DFT results

## triclinic Ga3Sb2As in P-1
HSE06 results
mixing enthalpy with respect to R-3m GaSb and R-3m GaAs: 9.351 meV per atom